Calculated properties

Formula	Symmetry	Case	Theory	H-H bond distance at the defect site [Å]
Si2N2O	Cmc21	interstitial H next to interstitial H, charge 0, Cs symmetry	HSE06 at r2SCAN's lattice	0.737